Formula, Space group, Theory, Volume [Å³/atom]
monoclinic NaNi2As2, C2/m, r²SCAN, 16.3